{"compound": "low quartz (SiO2)", "system": "Ge_Si-Cu_i associate, charge +2, spin 1/2, about C1 symmetry, nucleus: O with 1 Si at 1.68 Å, 1 Ge at 1.81 Å and 1 Cu at 1.88 Å, 1.88 Å from the atom with the most spin", "method": "HSE06", "isotropic ¹⁷O hyperfine coupling a [MHz]": -32.0, "axial ¹⁷O hyperfine coupling b (A∥ = a + 2b) [MHz]": -11.3, "quadrupole coupling eQVzz/h of ¹⁷O [MHz]": 5.81, "field-gradient asymmetry η": 0.65, "net spin on the atom (in its Voronoi cell) [electrons]": 0.058, "net s spin on the atom (in its PAW sphere) [electrons]": 0.004}
{"compound": "4H-SiC", "space_group": "P63mc", "system": "Ag on Si's site, 4H polytype, charge 0, spin 3/2, on the hexagonal site of Si, about C3v symmetry, nucleus: C with 4 Si at 1.87 to 1.89 Å, 4.78 Å from the atom with the most spin, mean of 6 alike", "method": "PBEsol on HSE06 geometries", "isotropic ¹³C hyperfine coupling a [MHz]": 3.78, "axial ¹³C hyperfine coupling b (A∥ = a + 2b) [MHz]": 1.75, "net spin on the atom (in its Voronoi cell) [electrons]": 0.048}
{"compound": "the reaction Ti(N(CH3)2)2Cl2* → Ti(N(CH3)2)Cl2* + N(CH3)2* on Si-terminated C54-TiSi2(111) precovered with 8.8 Cl per nm²", "system": "1.36 nm² cell", "method": "r2SCAN+rVV10//rev-vdW-DF2", "remark": "the same calculation in rev-vdW-DF2 missed its lab check on clean surfaces' barriers; the surface itself rearranges; counts from the reactant's rearranged layer; the top may be too high, as its layer is in a higher form than the reactant's; the search may have missed a lower arrangement of the layer; may include a further rebuilding of the surface; DFT didn't follow the whole path", "energy of the transition state relative to the gas-phase reactant [eV]": 3.50}
{"compound": "a-InGaZnO (In:Ga:Zn = 2:3:1)", "system": "metal with the most spin at an O vacancy (charge +1)", "method": "HSE06 on r2SCAN geometries", "remark": "not checked against measurements; a learned potential made the glass; this method's Ga and In couplings were 30 to 70% too small in two measured radicals; the isotropic part lacks core polarization; such forms are almost never the stable ones; some sites may ionize in a larger cell", "isotropic ⁶⁹Ga hyperfine coupling (highest of 18 sites where that is Ga) [MHz]": 2811, "scatter (1σ) of the isotropic ⁶⁹Ga hyperfine coupling (over 18 sites where that is Ga) [MHz]": 652}